| formula | symmetry | method | result |
|---|---|---|---|
| BiMn₃O₈ | P4₃32 | HSE06 | computed band gap 1.59 eV |
| AgVO(AsO4) | C2/c | r2SCAN+U | ΔE_f -1.62 eV atom⁻¹ |
| KCaI3 | Cmcm | r2SCAN+rVV10 | mean net atomic charge of K from Bader analysis 0.84 e; mean net atomic charge of Ca from Bader analysis 1.53 e; mean net atomic charge of I from Bader analysis -0.79 e |
| CsNa₂CeI₆ | R3 | r2SCAN+U | absolute value of the spin moment μ_S at the Ce site (SOC included) 1.02 Bohr magnetons; total spin moment (SOC included) 0.99 μB per formula unit |
| CaP | P-6m2 | r²SCAN | cell volume per atom 24.3 Å³ per atom |
| PtAgAu₂ | P4/mmm | r²SCAN | bare Drude plasma energy 6.77 eV; lowest bare plasma energy over all polarisations 6.71 eV; position of the lowest plasmon resonance 22.02 eV; Q_LSP (−ε′/ε″) at 633 nm 0.49; α_s (opaque sample) 34 %; daylight transmittance of a 10 nm film 30 % |
| CaNb₂F₁₂ | C2 | r2SCAN+rVV10 | average QTAIM atomic volume of Ca 11.9 Å^3; average QTAIM atomic volume of Nb 8.6 Å^3; average QTAIM atomic volume of F 15.2 Å^3 |
| Y₃RuIr₂In₂Sn | Amm2 | r²SCAN | interband contribution to ε_2 at 0.5 eV 84; interband contribution to ε_2 at 0.75 eV 64; interband contribution to ε_2 at 1 eV 32; interband contribution to ε_2 at 1.25 eV 24; interband contribution to ε_2 at 1.5 eV 23; interband contribution to ε_2 at 2 eV 16 |
| Hf₅TiRu₄ | P4/mmm | r²SCAN | V_zz at the Ti nucleus 3.99 ×10²¹ V/m²; electric field gradient asymmetry η at the titanium nucleus 0.00; Ti NQCC (absolute value) 23.8 MHz; highest Ti NQR frequency 5.10 MHz |
| FeMo₆Se₈ | P1 | r²SCAN | E_above_hull 23 meV per atom; atomisation energy per atom 4.49 eV atom⁻¹; D_calc 6.57 g/cm3 |
| YbRu2P2 | I4/mmm | r²SCAN | interband contribution to ε_2 at 0.5 eV 39; interband contribution to ε_2 at 0.75 eV 46; interband contribution to ε_2 at 1 eV 23; interband contribution to ε_2 at 1.25 eV 20; interband contribution to ε_2 at 1.5 eV 16; interband contribution to ε_2 at 2 eV 16 |
| Ti₂NbMn₃ | P4/mmm | r²SCAN | relative change in magnetic moment per unit volumetric strain, (dM/M)/(dV/V) 2.54; bulk modulus (K) 138 GPa |
| CsC₂O₂ | C2/m | r²SCAN | B/G ratio 2.81; longitudinal wave velocity 2.88 km s⁻¹; shear wave velocity 1.41 km s⁻¹; mean acoustic wave velocity 1.59 km s⁻¹; Debye temperature 178 K; glass limit of κ_lat 0.45 W/m·K |
| LaFeSn₃ | I4mm | r²SCAN | reflectance at a wavelength of 450 nm 51 %; reflectance at a wavelength of 550 nm 55 %; reflectance at a wavelength of 633 nm 55 %; reflectance at a wavelength of 650 nm 55 % |
| CaPaNb₂O₈ | I4̄ | HSE06 | computed E_g (direct) 2.06 eV |
| La₂AgAu₆ | P3̄m1 | r²SCAN | reflectance at a wavelength of 450 nm 37 %; reflectance at a wavelength of 550 nm 55 %; reflectance at a wavelength of 633 nm 63 %; reflectance at a wavelength of 650 nm 63 % |